Crystal	System	Functional	Remark	Stable charge across the gap of Al0.25Ga0.75N [e]
N dangling bond (backed by three Al) with S in place of the N near the interface of Al2O3 on Al0.25Ga0.75N(0001)	1.3 Å into the Al0.25Ga0.75N from interface 2, the N face, (000-1), of Al0.25Ga0.75N against Al2O3	hybrid DFT (HSE06)	one site in one model; shallow levels aren't counted	0.00